First-principles data

When a (101) slab of Rb<sub>2</sub>OsO<sub>4</sub> [I-42m, #121] (thickness t = 5.1 Å) is calculated with DFT (PBEsol), the electron affinity χ is 2.37 eV.

When a 2D sheet of Mo<sub>2</sub>SSe<sub>2</sub>Te is calculated with DFT (r2SCAN) (remark: doubtful), the electron affinity χ is 3.64 eV.